Calculated properties

monoclinic TaW<sub>3</sub>S<sub>8</sub> [Cm, No. 8], +2% biaxial strain in the (100) plane by DFT-LDA -> E<sub>strained</sub> − E<sub>unstrained</sub> 12.35 meV/atom, mean biaxial stress (tension positive) 5.787 GPa
trigonal In<sub>2</sub>AsP [P3m1, No. 156], +1% biaxial strain in the (0001) plane by PET-OMat-S (machine-learned potential) -> E<sub>strained</sub> − E<sub>unstrained</sub> 2.011 meV/atom, mean biaxial stress (tension positive) 1.134 GPa
cubic calcium difluoride [Fm-3m, No. 225], +1.5% uniaxial strain along [110] by PBE+D3(BJ) -> E<sub>strained</sub> − E<sub>unstrained</sub> 0.773 meV/atom, uniaxial stress (tension positive) 1.348 GPa
ZrGa2-type TiAl<sub>2</sub>, +5.4% shear strain between [010] and [100] by MACE-MPA-0 (machine-learned potential) -> E<sub>strained</sub> − E<sub>unstrained</sub> 13.65 meV/atom, τ 5.140 GPa
trigonal SrMg<sub>2</sub>N<sub>2</sub> [P-3m1, No. 164], -2.4% biaxial strain in the (0001) plane by GGA-PBE -> E<sub>strained</sub> − E<sub>unstrained</sub> 11.78 meV/atom, mean biaxial stress (tension positive) -5.513 GPa
monoclinic W<sub>3</sub>Mo [P2/m, No. 10], -1.6% biaxial strain in the (100) plane by EAM (force field) -> E<sub>strained</sub> − E<sub>unstrained</sub> 13.84 meV/atom, mean biaxial stress (tension positive) -8.848 GPa
Ga3B2NP4 [R3m], +6.75% shear strain between [0001] and [11-20] by PET-OMat-S+D3(BJ) (machine-learned potential) -> E<sub>strained</sub> − E<sub>unstrained</sub> 12.07 meV/atom, τ 3.834 GPa
A-type yttrium(III) oxide, +1.5% shear strain between [11-20] and [0001] by GGA-PBEsol -> E<sub>strained</sub> − E<sub>unstrained</sub> 0.816 meV/atom, τ 1.314 GPa